Simulation summary

| formula | space group | functional | density of electronic states g(E) within roughly 0.2 eV on either side of the Fermi level [states/eV per atom] |
|---|---|---|---|
| AsGaSe2Te | #160 | optB88-vdW | 0.130 |